{"compound": "InGaZnO4", "space_group": "P2/m", "system": "Li on Zn's site, Ga and Zn ordered in rows, charge 0, spin 1/2, about C1 symmetry, nucleus: Ga with 5 O at 1.87 to 2.12 Å, 1.91 Å from the atom with the most spin", "method": "DD-PBE0 on HSE06 geometries", "remark": "the isotropic part lacks core polarization", "Fermi contact term for ⁶⁹Ga [MHz]": -81.9, "axial hyperfine coupling constant b of ⁶⁹Ga (with A∥ = a + 2b) [MHz]": -1.10}
{"compound": "wurtzite GaN", "space_group": "P63mc", "system": "interstitial Fe, charge +2, spin 2, about Cs symmetry, nucleus: Ga with 4 N at 1.93 to 1.98 Å, 4.06 Å from the atom with the most spin, mean of 2 alike", "method": "r²SCAN on HSE06 geometries", "remark": "the isotropic part lacks core polarization; in a test radical the isotropic part was over 25% off the all-electron value", "Fermi contact term for ⁶⁹Ga [MHz]": 26.0, "axial hyperfine coupling constant b of ⁶⁹Ga (with A∥ = a + 2b) [MHz]": 1.85}
{"compound": "monoclinic Ga2O3", "system": "point defect Co_Ga, charge +1, spin 1/2, on the Ga site with 6 O at a mean 2.00 Å, about Cs symmetry, nucleus: Ga with 4 O at 1.83 to 1.91 Å, 3.4 Å from the atom with the most spin, mean of 2 alike", "method": "DD-PBE0 on HSE06 geometries", "remark": "the isotropic part lacks core polarization", "Fermi contact term for ⁶⁹Ga [MHz]": 7.73, "axial hyperfine coupling constant b of ⁶⁹Ga (with A∥ = a + 2b) [MHz]": 0.62}
{"compound": "zinc-blende GaAs", "space_group": "F-43m", "system": "vacancy of As next to a vacancy of Ga, charge +1, spin 1/2, about Cs symmetry, nucleus: Ga with 4 As at 2.45 to 2.47 Å, 2.45 Å from the atom with the most spin", "method": "PBEsol on HSE06 geometries", "remark": "sensitive to the k-mesh; the isotropic part lacks core polarization", "Fermi contact term for ⁶⁹Ga [MHz]": -21.2, "axial hyperfine coupling constant b of ⁶⁹Ga (with A∥ = a + 2b) [MHz]": 2.46}